DFT results

r2SCAN+rVV10 run on cubic Ga₁₂Mn (Im-3, cubic), substitutional Co on the Mn site (Co_Mn), 1 in 4 (remark: doubtful) finished: density of states within about 0.4 eV of the Fermi energy = 0.373 states/eV per atom, spin polarisation of the electronic states near the Fermi level = -8.79 %, total spin magnetic moment of the cell = 7.008 Bohr magnetons, highest spin moment of any atom = 3.348 Bohr magnetons
r2SCAN run on YAgOSe (R-3m), P substituting for Se, 1 in 8 (remark: doubtful: the moment doesn't fit the electron count, so bands are partly filled on this k-mesh) finished: total spin magnetic moment of the cell = 0.556 Bohr magnetons, highest spin moment of any atom = 0.154 Bohr magnetons
r2SCAN run on GaInO₃ II, substitutional Co on the Ga site (Co_Ga), 1 in 8 finished: total spin magnetic moment of the cell = 4 Bohr magnetons, highest spin moment of any atom = 2.958 Bohr magnetons
SevenNet-0 (machine-learned potential) run on TiNiSi (P-62m) finished: Voigt–Reuss–Hill shear modulus = 65.58 GPa, polycrystalline Young's modulus (Hill) = 175.3 GPa, stiffness matrix element C11 = 249.9 GPa, stiffness matrix element C12 = 126.7 GPa, stiffness matrix element C13 = 151.9 GPa, stiffness matrix element C33 = 255.4 GPa
HSE06 run on rhombohedral BiY₂SbO₆ (R3, rhombohedral) (remark: doubtful) finished: mixing energy relative to YBiO₃ and YSbO₃ in the R3c structure = 8.066 meV/atom
HSE06 run on orthorhombic Cu₂GeSeTe₂ (Imm2, orthorhombic) (remark: doubtful: it includes the strain energy of another functional's geometry) finished: formation energy per atom = -0.2 eV/atom
SOGGA run on rhombohedral Cd₄NaAs₃(11-20) slab (R-3m, rhombohedral), 8.9 Å film (remark: doubtful: the gap is so narrow that the bands may be crossed or inverted) finished: theoretical Eg (direct) = 0.059 eV
r2SCAN run on D03 AlCu₃, substitutional Ru on the Cu site (Ru_Cu) (next to 4 Al and 4 Cu), 1 in 24 (remark: doubtful) finished: ΔE_sub = -0.2 eV
r2SCAN+SOC run on monoclinic Ag₂Ca₃Ba₂(110) slab (C2/m, monoclinic), 12.6 Å film finished: density of states within about 0.2 eV of the Fermi energy = 0.957 states/eV per atom
HSE06+D3(BJ) run on monoclinic VSCl (C2/m, monoclinic), two-dimensional structure, 1 layer (remark: doubtful: the cells may be in different spin or electronic states, so their differences needn't come from the stated change) finished: theoretical band-gap energy = 1.7 eV
PBEsol run on cubic ordered Zr₀.₅Ti₀.₅Zn₂ (F-43m, cubic), neutral Ti antisite on the Zr site (Ti_Zr), 24-atom cell finished: density of states within about 0.4 eV of the Fermi energy = 0.714 states/eV per atom, spin polarisation of the electronic states near the Fermi level = -17.01 %, total spin magnetic moment of the cell = 8.3 Bohr magnetons, highest spin moment of any atom = 1.066 Bohr magnetons
MACE-MPA-0 (machine-learned potential) run on rhombohedral TaLa₂KO₆ (R3, rhombohedral), neutral O vacancy (V_O) (3-fold site), 30-atom cell, from the pure elements (remark: doubtful: the cells may differ in a second way, such as a distortion that only some of them made, so their differences needn't come from the stated change) finished: E_f = 5.8 eV
BEEF-vdW run on orthorhombic Ti₄Zr₃As₄ (Immm, orthorhombic), substitutional Ge on the As site (Ge_As) (8-fold site), 8.33% Ge finished: density of states within about 0.4 eV of the Fermi energy = 0.726 states/eV per atom
r2SCAN run on Mg2Y3Al (P-3m1), Cd substituting for Mg, 1 in 12 finished: density of states within about 0.4 eV of the Fermi energy = 0.778 states/eV per atom
PBEsol run on wurtz-stannite CdAg₂GeS₄, substitutional Be on the Ge site (Be_Ge), 1 in 4 finished: highest spin moment of any atom = 0.000 Bohr magnetons
CHGNet 0.3.0 (machine-learned potential) run on MoAlO4 (Cmmm) (remark: doubtful: it relaxed to a cell whose proportions differ from the given one's by over 8%) finished: cell volume per atom = 10 Å³/atom
PBEsol run on trigonal Ac₂PH₂Br (P-3m1, trigonal), neutral P vacancy (V_P), 24-atom cell, from the pure elements finished: E_f = 3.9 eV
r2SCAN run on rhombohedral Tl₂CoGeO₆ (R3, rhombohedral), substitutional Si on the Tl site (Si_Tl) (site 2 of 2), 1 in 8 finished: ΔE_sub = -4.1 eV
r2SCAN run on orthorhombic Ni₃Pd₂Co₂(100) slab (Imm2, orthorhombic), 6.4 Å film finished: E_vac − EF = 4.4 eV
MS1 run on Mg3CdSn2O6 (Pm), neutral Mg vacancy (site 1 of 3), 24-atom cell, from the pure elements (remark: doubtful: it includes the strain energy of another functional's geometry) finished: E_f = 3.4 eV
SevenNet-l3i5 (machine-learned potential) run on orthorhombic InNi₂Cu (Cmcm, orthorhombic) finished: cell volume per atom = 13 Å³/atom
HSE06 run on MgHg2Zn2Te5 (Imm2), (100) surface, 8.9 Å film finished: electron affinity = 3.8 eV
PBEsol run on monoclinic AlIn₅As₂Sb₄ (Pm, monoclinic), neutral Sb antisite on the In site (Sb_In) (site 3 of 5), 24-atom cell, from the pure elements (remark: doubtful) finished: E_f = 1.3 eV
HSE12s run on hexagonal PdNbSi(10-10) slab (P-62m, hexagonal), 14.8 Å film finished: density of states within about 0.2 eV of the Fermi energy = 0.454 states/eV per atom